First-principles data

TlRbK2Cl4 [P2/m]
functional: PBEsol
CBM effective mass: 0.65 m0